* Se vacancy with added 2 F near the interface of amorphous Al2O3 on monolayer WSe2, 1.6 Å into the monolayer WSe2 from interface 1: TASK (remark: one site in one model; one charge is only metastable; the passivant doesn't stay bonded at the defect; includes a wider rearrangement of the stack; the same calculation in HSE06 missed its lab check) ε(-1/-2) − E$_{VBM}$ (monolayer WSe$_{2}$) 1.58 eV, ε(-1/-3) − E$_{VBM}$ (monolayer WSe$_{2}$) 1.54 eV